r2SCAN meta-GGA run on Na₂YbWO₄(PO₄) (Ibca) finished: magnitude of the spin contribution to the ytterbium magnetic moment in the presence of SOC = 0.88 μB, total spin moment (SOC included) = 0.92 μB per formula unit
r2SCAN+rVV10 run on Fr₂USe₃ (Cmcm) finished: magnitude of the spin contribution to the uranium magnetic moment in the presence of SOC = 1.78 μB
r2SCAN meta-GGA run on NaLa2PtO6 (P21/c) finished: magnitude of the spin contribution to the platinum magnetic moment in the presence of SOC = 0.22 μB, total spin moment (SOC included) = 0.66 μB per formula unit
r2SCAN+rVV10 run on K₈PuO₆ (R3̄) finished: magnitude of the spin contribution to the plutonium magnetic moment in the presence of SOC = 0.00 μB, total spin moment (SOC included) = 0.00 μB per formula unit
r2SCAN+U+rVV10 run on TlMoCl5 (P-1) finished: magnitude of the spin contribution to the molybdenum magnetic moment in the presence of SOC = 1.43 μB, total spin moment (SOC included) = 2.00 μB per formula unit
r2SCAN+rVV10 run on Tl₃La₂PuS₆ (C2/m) finished: magnitude of the spin contribution to the plutonium magnetic moment in the presence of SOC = 4.53 μB
r2SCAN meta-GGA run on BiRhGeO₆ (P3̄1c) finished: magnitude of the spin contribution to the rhodium magnetic moment in the presence of SOC = 0.72 μB
r2SCAN meta-GGA run on Li₅US₅ (C2/m) finished: magnitude of the spin contribution to the uranium magnetic moment in the presence of SOC = 1.08 μB
r2SCAN+rVV10 run on Ba₂USbSe₆ (P2₁/c) finished: magnitude of the spin contribution to the uranium magnetic moment in the presence of SOC = 1.27 μB
r2SCAN meta-GGA run on Zr3FeAl3Sn2 (P-62m) finished: magnitude of the spin contribution to the iron magnetic moment in the presence of SOC = 1.30 μB
r2SCAN+rVV10 run on GdIrBr6 (C2) finished: magnitude of the spin contribution to the gadolinium magnetic moment in the presence of SOC = 6.94 μB, total spin moment (SOC included) = 6.97 μB per formula unit
r2SCAN meta-GGA run on TiCoNiIr (Pmmm) finished: magnitude of the spin contribution to the titanium magnetic moment in the presence of SOC = 0.30 μB, magnitude of the spin contribution to the cobalt magnetic moment in the presence of SOC = 1.60 μB, magnitude of the spin contribution to the nickel magnetic moment in the presence of SOC = 0.20 μB, magnitude of the spin contribution to the iridium magnetic moment in the presence of SOC = 0.23 μB, total spin moment (SOC included) = 1.51 μB per formula unit